DFT results

r²SCAN predicts that Ag2Zn2F7 (space group C2/m) (remark: doubtful: the average over energy may be far from the value at the Fermi level itself, and can even change the other way) has a near-Fermi-level density of states (DOS, window half-width ≈ 0.4 eV) of 0.375 states/eV per atom.